DFT results

1. cesium hexachlorotungstate(V) (CsWCl$_6$) (space group C2/c): r2SCAN+U+rVV10 valence-band separation E$_{v1}$ − E$_{v2}$ within the VBM spin channel 0.88 eV
2. KGaCr2O8 (space group P-3): DFT-r2SCAN electron band mass 2.40 m₀
3. Mg$_{14}$ZnFeO$_{16}$ (space group Pmmm): r2SCAN+U m$_e$*[010] 0.40 m₀, electron effective mass along [100] 0.41 m₀, c-axis electron effective mass 0.43 m₀
4. Ba$_2$Cu$_2$ThTe$_5$ (space group C2/m): r2SCAN+rVV10 electron band mass 0.45 m₀
5. FeNiPd6 (space group P4/mmm): DFT-r2SCAN ε$_2$^inter(3 eV) 12, ε$_2$^inter(5 eV) 5.1
6. SrCa$_2$Pd$_6$PtB$_2$ (space group R$\bar{3}$m): DFT-r2SCAN (ρλ)_max (worst transport axis) 41.0 ×10⁻¹⁶ Ω m²
7. LuPdGa (space group Pnma): DFT-r2SCAN electronic density of states at the Fermi level N(E$_F$) 0.50 per eV per atom
8. Pd$_5$AuGa$_6$ (space group Cmmm): DFT-r2SCAN unscreened intraband plasma energy 6.94 eV, lowest principal unscreened plasma frequency 6.68 eV, lowest plasmon frequency 13.09 eV, Q$_{LSP}$ (−ε′/ε″) at 633 nm 0.61, absorptance averaged over the solar spectrum in the opaque limit 30 %, T$_{vis}$ of a 10 nm film 32 %
9. YbS$_2$ (space group P$\bar{1}$): DFT-r2SCAN Bader partial charge averaged over Yb sites 1.75 e, Bader partial charge averaged over S sites -0.88 e
10. BaPtCuGa$_5$ (space group Imm2): DFT-r2SCAN elastic tensor component C$_{44}$ 37.0 GPa, elastic tensor component C$_{55}$ 33.5 GPa, elastic tensor component C$_{66}$ 53.7 GPa
11. Rb$_2$K$_2$HgBi$_2$ (space group R$\bar{3}$m): r2SCAN+rVV10 shifted to the HSE06 gap calculated offset of the absorption onset above the band gap 0.58 eV, threshold energy for direct absorption of 10 per micrometer 2.05 eV, optical absorption coefficient for vertical transitions at a wavelength of 589 nm 14 per μm, photovoltaic efficiency limit of a 0.5 μm film from direct optical transitions 18.9 %
12. Tl2Ag2PuTe4 (space group C2/m): r2SCAN+rVV10 formation energy per atom -0.6 eV atom⁻¹
13. Rh$_4$Ir$_4$Pt (space group I4/mmm): DFT-r2SCAN (ρλ)_max (worst transport axis) 5.11 ×10⁻¹⁶ Ω m²
14. Ca$_3$RhGe$_3$ (space group Cmcm): DFT-r2SCAN Ca 3d projected DOS at the Fermi level (states/eV per Ca atom) 0.28, Rh 4d projected DOS at the Fermi level (states/eV per Rh atom) 0.88, Ge 4s projected DOS at the Fermi level (states/eV per Ge atom) 0.016, Ge 4p projected DOS at the Fermi level (states/eV per Ge atom) 0.48
15. Sr$_4$PtAu (space group P4/mmm): DFT-r2SCAN plasma frequency ω$_p$ 3.08 eV, rms Fermi velocity ⟨v_F²⟩^(1/2) 4.44 ×10⁵ m/s, resistivity–mean free path product (ρλ) 25.0 ×10⁻¹⁶ Ω m², smallest intraband plasma frequency 3.00 eV, largest principal plasma frequency 3.23 eV, product of bulk resistivity and mean free path (ρ$_{0λ}$) along the optimal axis 23.7 ×10⁻¹⁶ Ω m²
16. SrCuIn$_6$ (space group P4/mmm): DFT-r2SCAN electronic density of states at the Fermi level N(E$_F$) 0.24 per eV per atom
17. Nb2MoSe6 (space group C2/m): r2SCAN+rVV10 elastic tensor component C$_{11}$ 53.3 GPa, elastic tensor component C$_{12}$ 15.8 GPa, elastic tensor component C$_{13}$ 43.5 GPa, elastic tensor component C$_{22}$ 136 GPa, elastic tensor component C$_{23}$ 19.5 GPa, elastic tensor component C$_{33}$ 72.5 GPa
18. Ba$_4$ZnBi$_4$ (space group P4$_2$/nmc): r2SCAN+rVV10 formation energy per atom -0.9 eV atom⁻¹
19. Cs$_2$OsBr$_6$ (space group Fm$\bar{3}$m): DFT-HSE06 calculated minimum vertical gap between the valence and conduction bands 1.53 eV
20. EuNiIn4 (space group Cmcm): DFT-r2SCAN volume per atom 23 Å³ per atom
21. Sc$_4$Zn$_2$Ga$_5$ (space group P2/m): DFT-r2SCAN plasma frequency ω$_p$ 3.86 eV, rms Fermi velocity ⟨v_F²⟩^(1/2) 3.97 ×10⁵ m/s, resistivity–mean free path product (ρλ) 14.6 ×10⁻¹⁶ Ω m², smallest intraband plasma frequency 3.16 eV, largest principal plasma frequency 4.79 eV, product of bulk resistivity and mean free path (ρ$_{0λ}$) along the optimal axis 10.8 ×10⁻¹⁶ Ω m²
22. La$_9$Al$_3$O$_2$ (space group P$\bar{3}$m1): DFT-r2SCAN elastic tensor component C$_{11}$ 93.3 GPa, elastic tensor component C$_{12}$ 28.8 GPa, elastic tensor component C$_{13}$ 29.8 GPa, elastic tensor component C$_{33}$ 84.1 GPa, elastic tensor component C$_{44}$ 30.7 GPa, elastic tensor component C$_{14}$ 1.7 GPa
23. Sr$_2$BiAlS$_5$ (space group Cmc2$_1$): DFT-r2SCAN bulk modulus divided by modulus of rigidity 1.92, longitudinal acoustic velocity 4.38 km/s, transverse elastic wave velocity v$_t$ 2.43 km/s, v$_m$ 2.70 km/s, Debye temperature (Θ$_D$) 277 K, κ$_{ph}$,min 0.61 W/m·K
24. Ba$_2$Au$_6$GeSb (space group C2/m): DFT-r2SCAN Au–Ge nearest-neighbor distance 2.58 Å, Au–Sb nearest-neighbor distance 2.82 Å, Ba–Au nearest-neighbor distance 3.32 Å
25. Ce$_2$TaNbN$_6$ (space group P2$_1$/c): r2SCAN shifted to the HSE06 gap n(0) 3.84, high-frequency dielectric constant 14.7, refractive index at 589 nm 4.68, optical birefringence (λ → ∞) 0.067, double refraction for 589 nm light 0.375, threshold energy for direct absorption of 1 per micrometer 1.15 eV
26. MgNiI$_4$ (space group P2/m): DFT-HSE06 calculated energy gap 2.6 eV
27. CrB-type HfAl: DFT-r2SCAN elastic tensor component C$_{11}$ 190 GPa, elastic tensor component C$_{12}$ 70.0 GPa, elastic tensor component C$_{13}$ 103 GPa, elastic tensor component C$_{22}$ 252 GPa, elastic tensor component C$_{23}$ 56.1 GPa, elastic tensor component C$_{33}$ 222 GPa
28. Hf$_6$CuGa$_2$ (space group P$\bar{6}$2m): DFT-r2SCAN volume per atom 19 Å³ per atom
29. Os$_2$OBr$_8$ (space group C2/m): r2SCAN+rVV10 Os–O nearest-neighbor distance 1.82 Å, Os–Br nearest-neighbor distance 2.41 Å
30. C13H13F3N2O4S (space group P-1): r2SCAN+rVV10 formation energy per atom -0.4 eV atom⁻¹
31. CASN (CaAlSiN$_3$) (space group P2$_1$): r2SCAN shifted to the HSE06 gap n(0) 2.03, high-frequency dielectric constant 4.13, refractive index at 589 nm 2.07, optical birefringence (λ → ∞) 0.032, double refraction for 589 nm light 0.036, ν$_d$ 37
32. LaB$_2$O$_4$F (space group Pbca): DFT-r2SCAN b-axis hole effective mass 2.7 m₀, c-axis hole effective mass 3.2 m₀, hole effective mass along [100] 17 m₀